Calculated properties

the Σ7 (321) symmetric tilt boundary about [-111] in CsCl-type RuAl with chlorine in place of aluminum (solute concentration per unit boundary area: 1.0 nm⁻²) was studied in RPBE (remark: not checked against measurements), where its E_seg at the most stable site vs. the same site type in bulk RuAl (negative if bound) equals -1.06 eV.